Within DFT (PBEsol), Fe3Pd5 in Pm is found to have an average first-shell bond length around the Pd site of 2.760 Å. Within DFT (PBE), Pd2GeSi in P21 is found to have an average first-shell bond length around the Pd site of 2.873 Å.